Computed values

| Compound | Symmetry | System | Method | Remark | Result |
|---|---|---|---|---|---|
| monoclinic GeSi<sub>3</sub>O<sub>8</sub> | C2/m | - | LDA | - | lattice parameter a 8.419 Å; b-axis lattice constant 5.451 Å; c-axis lattice parameter 4.222 Å |
| trigonal GaAlP<sub>2</sub> | P3m1 | neutral phosphorus antisite on the gallium site, 36-atom supercell, elemental reference states | PBE+D3(BJ) | doubtful: it includes the strain energy of another functional's geometry | energy of formation 2.54 eV |
| InGaAl2AsSb3 | Pm | - | PBEsol0 | - | computed VBM–CBM gap 1.30 eV |
| orthorhombic NiIn<sub>4</sub> | Ccce | (110) slab, 5.6 Å thick film | PBE | - | average nearest-neighbor distance ⟨d<sub>NN</sub>⟩ 2.622 Å; height difference between the highest and lowest nuclei in the film 3.318 Å; minimum atomic pair distance r<sub>min</sub> 2.461 Å |
| InP | - | (110) film, ~8 Å thick, outermost P replaced by N | PBE | - | valence band maximum below the vacuum level 4.84 eV |
| monoclinic Al<sub>5</sub>BP<sub>6</sub> | Cm | neutral native aluminum interstitial, 36-atom simulation cell | r2SCAN0 | doubtful | net spin magnetic moment per cell 0.000 Bohr magnetons; highest spin moment of any atom 0.000 Bohr magnetons |
| InBi | F-43m | (110) surface, 14.2 Å film | optB88-vdW | - | vacuum work function 4.23 eV |
| monoclinic Bi<sub>2</sub>Sb<sub>2</sub>SeTe<sub>5</sub> | Pm | sheet, 2-layer slab | LDA | doubtful | valence band maximum below the vacuum level 5.32 eV |
| tetragonal Nb<sub>4</sub>FeSi | P4/mcc | gallium on the silicon site, sublattice concentration 1/4 | PBE | - | lattice parameter a 6.179 Å; c-axis lattice parameter 5.102 Å; avg. dopant–NN distance (10 neighbors) 2.703 Å; volumetric strain based on volume per atom 0.693 % |
| CoNi4Si10 | Immm | - | PBE | doubtful: the average over energy may be far from the value at the Fermi level itself, and can even change the other way | DOS within ~0.4 eV of E<sub>F</sub> 0.238 states/eV per atom |
| hexagonal TaNbN<sub>2</sub> | P-6m2 | vanadium on the tantalum site, V doping level: 25% | TPSS | - | DOS within ~0.4 eV of E<sub>F</sub> 0.208 states/eV per atom |
| Na2MnCl4 | Pbam | (010) surface, 17.6 Å film | PBEsol | - | EA 3.34 eV |
| zinc-blende CdTe | - | neutral tellurium antisite on the cadmium site, 32-atom supercell, Te-rich conditions | PBEsol | - | energy of formation 1.44 eV |
| monoclinic TiVGeSi<sub>3</sub> | C2 | - | PBEsol | - | DOS within ~0.2 eV of E<sub>F</sub> 0.337 states/eV per atom |
| monoclinic Ni<sub>2</sub>GeSi | P2<sub>1</sub>/m | (001) slab, 11.3 Å thick film | PBEsol | - | vacuum work function 4.49 eV |
| monoclinic Sn<sub>2</sub>GeSi<sub>3</sub>N<sub>8</sub> | Pm | neutral nitrogen vacancy (site 1 of 8), 28-atom simulation cell | PBE | doubtful: the moment doesn't fit the electron count, so bands are partly filled on this k-mesh | net spin magnetic moment per cell 0.791 Bohr magnetons; highest spin moment of any atom 0.120 Bohr magnetons |
| monoclinic GaAl<sub>2</sub>InO<sub>6</sub> | Cm | - | MACE-MPA-0 (machine-learned potential) | - | B<sub>0</sub> 148 GPa |
| orthorhombic IrPtSi<sub>2</sub> | Pmn2<sub>1</sub> | ruthenium on the iridium site, Ru doping level: 25% | revTPSS | doubtful: the average over energy may be far from the value at the Fermi level itself, and can even change the other way | DOS within ~0.4 eV of E<sub>F</sub> 0.182 states/eV per atom |
| monoclinic Hf<sub>4</sub>ZrC<sub>5</sub> | C2/m | neutral hafnium vacancy (site 2 of 2), 30-atom simulation cell | r2SCAN | - | mean outward relaxation of the nearest neighbours around the defect 0.117 Å; maximum host-atom displacement 0.140 Å |
| L10 FePd | - | neutral iron vacancy, +1.2% biaxial strain in the (001) plane, 32-atom supercell | PBE | - | mean outward relaxation of the nearest neighbours around the defect -0.007 Å; maximum host-atom displacement 0.042 Å |
| monoclinic TaAs<sub>2</sub> | C2/m | - | MACE-MPA-0+D3(BJ) (machine-learned potential) | - | formation energy -0.54 eV per atom |
| orthorhombic Ta<sub>6</sub>CN<sub>5</sub> | Amm2 | (010) slab, 4.6 Å thick film | PBE | - | average nearest-neighbor distance ⟨d<sub>NN</sub>⟩ 2.018 Å; height difference between the highest and lowest nuclei in the film 3.523 Å; minimum atomic pair distance r<sub>min</sub> 2.003 Å |
| tetragonal Cu<sub>2</sub>GaAlS<sub>4</sub> | I-4 | neutral copper antisite on the gallium site, 32-atom simulation cell | PBEsol+D3 | doubtful | net spin magnetic moment per cell 0.152 Bohr magnetons; highest spin moment of any atom 0.015 Bohr magnetons |
| rhombohedral Au<sub>5</sub>Sb | R32 | neutral antimony antisite on the gold site (next to 9 Au and 3 Sb), 24-atom simulation cell | PBE | doubtful | DOS within ~0.4 eV of E<sub>F</sub> 0.307 states/eV per atom |